[hybrid DFT (HSE06)] cubic Al4Sb3As (space group P-43m, no. 215), H at an interstitial site, atomically ordered alloy: distance from the H atom to its nearest neighbour, As (charge +1) = 1.57 Å, distance from the H atom to its nearest neighbour, Al (charge -1) = 1.83 Å